DFT results

Cu3 I6 Y1 in P-31c | r²SCAN | ΔEf: -0.7 eV atom⁻¹
Zr9Sn4C6 in R-3m | r²SCAN | ΔEf: -0.9 eV atom⁻¹
Sc2Mg2Ag in I4/mmm | r2SCAN+rVV10 | ΔEf: -0.1 eV atom⁻¹
germanium(IV) sulfide (GeS2) in Fd-3m | r2SCAN+rVV10 | ΔEf: -0.3 eV atom⁻¹; vs measured: GeS2 (phase not stated): formation enthalpy = -125.4 kJ/mol (298 K)